Simulation summary

| compound | case | method | remark | result |
|---|---|---|---|---|
| reaction CoCp(CO)2* + O* → Co(CO)2* + cyclo[CH(O)CHCHCHCH]* on Co(0001) | - | RPBE//rev-vdW-DF2 | the path may rise further; a lower path, on which other bonds change too, may exist; only an estimate, as no saddle converged | activation energy relative to the separately adsorbed reactants 3.54 eV |
| reaction CH₃CCH* + O* → CH₂CCH* + OH* on the Ir(100) surface | - | rev-vdW-DF2 | this method missed its lab check | activation energy relative to the separately adsorbed reactants 1.09 eV |
| the reaction CHCHCCHO* + O* → CHCHCCO* + OH* on Rh(100) | - | rev-vdW-DF2 | this method missed its lab check | activation energy relative to the separately adsorbed reactants 1.55 eV |
| reaction AlBr* + H* → Al* + HBr* on Al-terminated D023-ZrAl3(110) | - | optB88-vdW//rev-vdW-DF2 | the same calculation in rev-vdW-DF2 missed its lab check; the path's real top is probably higher; only an estimate, as no saddle converged | activation energy relative to the separately adsorbed reactants 1.69 eV |
| the reaction Al(C2H5)* + H* → Al* + C2H6* on Al-terminated NiAl(100) | - | rev-vdW-DF2 | this method missed its lab check | activation energy relative to the separately adsorbed reactants 1.77 eV |
| surface step Si₂H₆* + Cl* → SiH₃SiH₂* + HCl* on the Si-terminated (112) surface of tetragonal MoSi₂ with 8.1 pre-adsorbed Cl per nm² | 1.24 nm² of surface per periodic cell | optB88-vdW//rev-vdW-DF2 | the same calculation in rev-vdW-DF2 missed its lab check on clean surfaces' barriers; the surface itself rearranges; the layer has a lower arrangement that the search missed; the barrier may be too high, as the path starts above the reactants' lowest state; the layer rearranges into a higher form than its reference, and a lower one may exist; may include a further rebuilding of the surface | activation energy relative to the separately adsorbed reactants 2.12 eV |
| step CH₃CH₂OH* + I* → CH₃CH₂O* + HI* on Mo(110) with a preadsorbed I coverage of 5.3 nm⁻² | 1.12 nm² of surface per periodic cell | rev-vdW-DF2 | this method missed its lab check on clean surfaces' barriers; the layer rearranges into a higher form than its reference, and a lower one may exist | activation energy relative to the separately adsorbed reactants 1.52 eV; reverse activation barrier from the separately adsorbed products 0.71 eV; coverage-induced shift of the transition-state energy from its clean-surface value, both relative to the gas phase 1.32 eV |
| the reaction Hf(Cp)* + H* → Hf* + CpH* on Hf/N-terminated HfN(100) | - | RPBE//rev-vdW-DF2 | a lower minimum lies just before the saddle; only an estimate, as no saddle converged | activation energy relative to the separately adsorbed reactants 2.95 eV |
| NH(ads) + O(ads) → OH(ads) + N(ads) on Si/Ti-terminated Ti₅Si₃(0001) | - | r2SCAN+rVV10//rev-vdW-DF2 | the same calculation in rev-vdW-DF2 missed its lab check; run without spin, with rev-vdW-DF2's change with spin added; the program warned about an electronic state; an adsorbed atom has sunk below the surface; a much lower path may exist | activation energy relative to the separately adsorbed reactants 3.53 eV |
| reaction Ru(C6H6)(chd)* + O* → Ru(cyclo[CCHCHCHCHCH])(chd)* + OH* on Ru(0001) precovered with 7.5 O per nm² | 1.59 nm² cell, chd: 1,3-cyclohexadiene | rev-vdW-DF2 | this method missed its lab check on clean surfaces' barriers; a lower path, on which other bonds change too, may exist | activation energy relative to the separately adsorbed reactants 1.57 eV |
| reaction Pt(MeCp)(CH3)3* + H* → Pt(MeCp)(CH3)2* + CH4* on Pt(111) | - | r2SCAN+rVV10//rev-vdW-DF2 | the same calculation in rev-vdW-DF2 missed its lab check | activation energy relative to the separately adsorbed reactants 1.31 eV |
| reaction Ti(CH₃)Cl₃* + SiCl₃* → Ti(CH₃)Cl₂* + SiCl₄* on Si/Ti-terminated C54-TiSi₂(131) (axes a < b < c) | - | RPBE//rev-vdW-DF2 | the saddle has no imaginary mode on a rigid slab | activation energy relative to the separately adsorbed reactants 1.66 eV |
| surface step H₂O* + I* → HI* + OH* on the Ni/Si-terminated (010) surface of NiSi, indexed with axes b < a < c | - | RPBE//rev-vdW-DF2 | - | activation energy relative to the separately adsorbed reactants 0.91 eV |
| reaction Cu(hfac)(cod)* + O* → Cu(cyclo[CH2CH2CHCHCH2CHCHCH])(hfac)* + OH* on Cu(111) | cod: 1,5-cyclooctadiene, hfac: hexafluoroacetylacetonate | r2SCAN+rVV10//rev-vdW-DF2 | the same calculation in rev-vdW-DF2 missed its lab check; a lower minimum lies just before the saddle | activation energy relative to the separately adsorbed reactants 0.50 eV |